Calculated properties

r²SCAN+rVV10 predicts that tetragonal (P42/nmc) ZrO2 with Be on 9.38% of the cation sites and compensating vacancies on 4.69% of the O sites (stress-free, one quasi-random Zr29Be3O61 cell) (remark: this method missed its lab check; a more distorted form of the stress-free polar phase is lower; the tetragonal cell is distorted, and is tetragonal only on average) has a relative energy with respect to the ferroelectric Pca2_1 phase of -109.8 meV per formula unit.

HSE06 predicts that Fe on Zn's site in wurtzite ZnO (P63mc) (charge +1, spin 5/2, about C3v symmetry, nucleus: Zn with 4 O at 1.95 to 2.03 Å, 3.26 Å from the atom with the most spin, mean of 9 alike) has an eQV_zz/h (⁶⁷Zn) of 11.1 MHz, an electric field gradient asymmetry parameter of 0.23, a Voronoi spin population of the atom of 0.005 electrons, a PAW-sphere s spin population of the atom of 0.001 electrons, a local p-channel spin population (PAW-sphere projection) of 0.001 electrons and a d-projected spin magnetization within the atom's PAW sphere of 0.003 electrons.

transition-state theory on HSE06-D3(BJ)//r²SCAN+rVV10 gives the reaction O-H* + Hf(NEtMe)4 → O-Hf(NEtMe)3* + HNEtMe (Hf(NEtMe)4 = tetrakis(ethylmethylamido)hafnium) at a full inhibitor layer of acetic acid (bound by AcOH + OH* → C2H3O2* + H2O; 3.4 per nm²), less one molecule per cell, on amorphous SiO2 with 4.1 OH/nm² (10 Pa gas pressure, 1.45 nm² cell) (remark: not checked against measurements; from a constrained structure, not a true saddle; one patch of a glass that a learned potential made; the slab has a lower form; with estimated vibrations) an Arrhenius activation energy E_a with the adsorbed state as initial state, T = 250 °C of 0.14 eV, a log k (base 10, k in s⁻¹) for the surface reaction from the adsorbed state at 250 °C of 11.8, a base-10 logarithm of the reverse rate coefficient in s⁻¹ at 250 °C of -1.4 and a log10 γ (γ = reaction probability per collision) at 250 °C of -5.6.

PBEsol gives the tetragonal (P42/nmc) phase of ZrO2 with cation-site Ga on 6.25% of cation sites and anion-site F on 3.12% of anion sites (unstressed, disorder represented by a single Zr30Ga2O62F2 quasirandom cell) (remark: not checked against measurements) a shortest pseudocubic lattice parameter of 5.066 angstrom, a b_pc (a_pc ≤ b_pc ≤ c_pc) of 5.067 angstrom and a maximum pseudocubic lattice parameter of 5.200 angstrom.